DFT results

## rhombohedral VMo4 [R-3m]
PBEsol results
remark: without LO-TO splitting
highest Γ-point phonon frequency: 272 cm-1

## PbCd2SeTe2 [Cm]
PBEsol results
remark: without LO-TO splitting
highest Γ-point phonon frequency: 180 cm-1

## tetragonal CuInSnSe4 [I-4]
r2SCAN results
remark: without LO-TO splitting
highest Γ-point phonon frequency: 226 cm-1

## Mn2AlPb [I4mm], on the lattice of Mn2AlGe
HSE06 results
remark: without LO-TO splitting
highest Γ-point phonon frequency: 507 cm-1

## rhombohedral SrCa3Pb6Ga2 [R3m], fixed SrCa3Mg6Ga2 cell
PBEsol results
remark: without LO-TO splitting
highest Γ-point phonon frequency: 179 cm-1

## orthorhombic HfPSe [Immm]
PET-OMat-S (machine-learned potential) results
remark: without LO-TO splitting
highest Γ-point phonon frequency: 340 cm-1

## monoclinic TiSn3Se8 [P2/m], under uniaxial strain of +3.6% in the [100] direction, other dimensions fixed
r2SCAN+D3(BJ) results
remark: without LO-TO splitting
highest Γ-point phonon frequency: 269 cm-1

## tetragonal K2MnCl4Br2 [I4/mmm]
r2SCAN results
remark: without LO-TO splitting
highest Γ-point phonon frequency: 349 cm-1

## rhombohedral Sn6PbSi3 [R3m], fixed Sn6GeSi3 cell
PBEsol results
remark: without LO-TO splitting
highest Γ-point phonon frequency: 341 cm-1

## rhombohedral In3Al2As3Sb2 [R3m], +3% equibiaxial strain in (10-10)
r2SCAN results
remark: without LO-TO splitting
highest Γ-point phonon frequency: 338 cm-1

## orthorhombic LaMg [Cmcm], fixed LaIn cell
r2SCAN results
remark: without LO-TO splitting
highest Γ-point phonon frequency: 274 cm-1

## tetragonal HfAl2Mn3 [P4/mmm], shear strain of +3.6% between the [100] and [001] directions
MACE-MPA-0 (machine-learned potential) results
remark: without LO-TO splitting
highest Γ-point phonon frequency: 264 cm-1

## orthorhombic Ru2CoAl3 [Cmmm]
r2SCAN results
remark: without LO-TO splitting
highest Γ-point phonon frequency: 390 cm-1

## tetragonal MgYScNi2 [I-4m2]
r2SCAN results
remark: without LO-TO splitting
highest Γ-point phonon frequency: 335 cm-1

## Sn6Si3Ge [R3m], at 6 GPa
GFN1-xTB (tight binding) results
remark: without LO-TO splitting
highest Γ-point phonon frequency: 417 cm-1

## tetragonal Ta4NiCo [I422], ε_[001] = +1.5%, uniaxial
PBEsol results
remark: without LO-TO splitting
highest Γ-point phonon frequency: 322 cm-1